Crystal; Space group; System; experiment; Functional; Computed electronic band gap [eV]
B2 NiAl; Pm-3m; (110) surface, 4.0 Å film; bulk NiAl (CsCl structure, Pm-3m): band gap = 0 eV (metallic, no gap); DFT (PBE); 0.00